Calculated properties

| Formula | Theory | Remark | Result |
|---|---|---|---|
| lone copper adatom at an A step on Cu(111) whose edge has germanium in every second site | transition-state theory on r²SCAN+rVV10 | this method missed its lab check on barriers; the added element's arrangement is assumed; the prefactor is assumed, and may be tenfold off; only a scale, as the barrier is under 3 kT | rate per path of descending the step by exchange (400 °C) 1.2e+11 s⁻¹ |
| lone rhodium adatom at an A step on Rh(111) whose edge has indium in every second site | transition-state theory on RPBE with PBEsol's prefactor | the same calculation in r2SCAN+rVV10 missed its lab check on barriers; the added element's arrangement is assumed; the prefactor is assumed, and may be tenfold off | rate per path of descending the step by exchange (25 °C) 9.5e+08 s⁻¹; rate per path of descending the step by exchange (100 °C) 4.5e+09 s⁻¹; rate per path of descending the step by exchange (250 °C) 2.7e+10 s⁻¹; rate per path of descending the step by exchange (400 °C) 7.1e+10 s⁻¹ |